Computed values

Compound, Space group, Theory, Remark, net magnetization [μ_B/atom]
neodymium oxide, R-3, r2SCAN meta-GGA, 4f moments left out, 0.00
lithium tetrabromopalladate(II), Cmce, r2SCAN+rVV10, -, 0.00